DFT results

am-HfO2 with a surface F concentration of 6.7 at./nm², surface F atom (bonded to Hf, and to Ta of the adsorbate; 2.0 Å below the adsorbate-free surface's top heavy atom) beside intact adsorbed TaCl5, coverage 0.84 × 10¹⁴ cm⁻² by r2SCAN on r2SCAN+rVV10 geometries (remark: one small patch, and a learned potential made the glass; the surface is metastable, as it has a lower form) => Bader charge of F (ground state) -0.75 e, Bader charge of F (with the core hole, counting its charge) -0.04 e